First-principles data

At the OFR2 level, MgY2Au (P4/mmm) shows a density of electronic states g(E) within roughly 0.2 eV on either side of the Fermi level of 0.805 states/eV per atom and an average band velocity magnitude at E_F of 3.634 10⁵ m/s.

At the r2SCAN+rVV10 level, NbF2Cl2 (P2/c, #13) (pressure: 4.5 GPa) shows a density of electronic states g(E) within roughly 0.2 eV on either side of the Fermi level of 0.902 states/eV per atom.

At the SCAN+rVV10 level, SnCuY (P63mc, #186) shows a density of electronic states g(E) within roughly 0.2 eV on either side of the Fermi level of 0.141 states/eV per atom.

According to MGGAC, Sc3Sb2Se (Immm, #71) (-3.6% axial strain in the [100] direction) has a density of electronic states g(E) within roughly 0.2 eV on either side of the Fermi level of 0.345 states/eV per atom.

According to hybrid DFT (HSE06), beta-tin (I41/amd, #141) (+0.8% isotropic strain within the (100) plane) has a density of electronic states g(E) within roughly 0.2 eV on either side of the Fermi level of 0.415 states/eV per atom, an average band velocity magnitude at E_F of 14.25 10⁵ m/s, an E_strain of 0.936 meV per atom and a mean in-plane stress σ_∥ (positive = tensile) of 0.393 GPa.

At the DFT (PBEsol) level, AlInZr2 (P4/mmm, #123) (ε_biax = +1% in the (100) plane, all other strains zero) shows a density of electronic states g(E) within roughly 0.2 eV on either side of the Fermi level of 0.699 states/eV per atom, an average band velocity magnitude at E_F of 3.981 10⁵ m/s, an E_strain of 3.065 meV per atom and a mean in-plane stress σ_∥ (positive = tensile) of 2.392 GPa.

According to DFT (LDA), Ga2Ni2Si (P-3m1, #164) has a density of electronic states g(E) within roughly 0.2 eV on either side of the Fermi level of 0.235 states/eV per atom.

According to TM, AlAgRu4Mo2 (R-3m, #166) has a density of electronic states g(E) within roughly 0.2 eV on either side of the Fermi level of 0.324 states/eV per atom.

At the DFT (LDA) level, Pd3ScMg2 (P4/mmm, #123) (+1.5% axial strain in the [110] direction) shows a density of electronic states g(E) within roughly 0.2 eV on either side of the Fermi level of 0.471 states/eV per atom.

According to r2SCAN+SOC, BiInRb2 (Cmcm, #63) (constrained to the Rb2AuBi lattice) has a density of electronic states g(E) within roughly 0.2 eV on either side of the Fermi level of 1.003 states/eV per atom.

At the mBEEF level, Sn2Au2InAg (R3m, #160) shows a density of electronic states g(E) within roughly 0.2 eV on either side of the Fermi level of 0.309 states/eV per atom.

According to DFT (PBEsol), AlIrRu4Mo2 (R-3m, #166) has a density of electronic states g(E) within roughly 0.2 eV on either side of the Fermi level of 0.285 states/eV per atom, a Hill shear modulus of 134.7 GPa, an E_VRH of 348.5 GPa, a C11 of 527.0 GPa, a C12 of 238.5 GPa and a C13 of 136.1 GPa.

At the r2SCAN+D3(BJ) level, germanium disulfide (P63/mmc, #194) shows a density of electronic states g(E) within roughly 0.2 eV on either side of the Fermi level of 0.380 states/eV per atom and an energy relative to the I-42d phase of 512.8 meV per atom.

At the HSEsol level, ZnCoRuHf (F-43m, #216) (constrained to the HfRuCoAl lattice) shows a density of electronic states g(E) within roughly 0.2 eV on either side of the Fermi level of 0.857 states/eV per atom, a spin polarization near the Fermi level of -76.29 % and a max. atomic spin moment m_s of 1.343 μ_B.

According to DFT (r2SCAN), NiRu2 (I4/mmm, #139) has a density of electronic states g(E) within roughly 0.2 eV on either side of the Fermi level of 1.181 states/eV per atom, an average band velocity magnitude at E_F of 3.848 10⁵ m/s, a free-carrier plasma energy averaged over all directions of 6.672 eV, an ω_p (basal plane) of 7.281 eV, a ħω_p,c of 5.248 eV and an orientationally averaged ρλ figure of merit of 5.026 10⁻¹⁶ Ω m².

At the rMS-RPBEl level, Pd3Mo (P63/mmc, #194) shows a density of electronic states g(E) within roughly 0.2 eV on either side of the Fermi level of 0.823 states/eV per atom.

At the r2SCAN+rVV10 level, SnIrCoTi (I-4m2, #119) (remark: doubtful: the average over energy may be far from the value at the Fermi level itself, and can even change the other way) shows a density of electronic states g(E) within roughly 0.2 eV on either side of the Fermi level of 0.402 states/eV per atom and an average band velocity magnitude at E_F of 2.077 10⁵ m/s.

At the r2SCAN+SOC level, ZrTiN2 (R-3m) shows a density of electronic states g(E) within roughly 0.2 eV on either side of the Fermi level of 0.391 states/eV per atom and an average band velocity magnitude at E_F of 6.805 10⁵ m/s.

At the hybrid DFT (HSE06) level, Zn3Cu2Sc3 (P-62m, #189) (constrained to the Sc3Pd2Zn3 lattice) shows a density of electronic states g(E) within roughly 0.2 eV on either side of the Fermi level of 0.696 states/eV per atom.

According to r2SCAN+SOC, CuPt2W (P4/mmm, #123) (+1.5% isotropic strain within the (100) plane) has a density of electronic states g(E) within roughly 0.2 eV on either side of the Fermi level of 0.442 states/eV per atom, an average band velocity magnitude at E_F of 5.482 10⁵ m/s, an E_strain of 8.885 meV per atom and a mean in-plane stress σ_∥ (positive = tensile) of 6.441 GPa.

According to DFT (LDA), Hf4N2AsSb (P-6m2, #187) has a density of electronic states g(E) within roughly 0.2 eV on either side of the Fermi level of 0.340 states/eV per atom.

According to vdW-DF-C09, LaZnAs (P3m1) (on the lattice of LaAuAs) has a density of electronic states g(E) within roughly 0.2 eV on either side of the Fermi level of 0.276 states/eV per atom and an average band velocity magnitude at E_F of 3.017 10⁵ m/s.

At the DFT (r2SCAN) level, SnGe4Pb (Imm2, #44) (pressure: 3 GPa) shows a density of electronic states g(E) within roughly 0.2 eV on either side of the Fermi level of 0.117 states/eV per atom.

At the DFT (PBEsol) level, In2Co (P4/mmm, #123) shows a density of electronic states g(E) within roughly 0.2 eV on either side of the Fermi level of 0.680 states/eV per atom, an average band velocity magnitude at E_F of 4.784 10⁵ m/s, a Hill shear modulus of 53.19 GPa, an E_VRH of 136.2 GPa, a C11 of 185.9 GPa and a C12 of 41.00 GPa.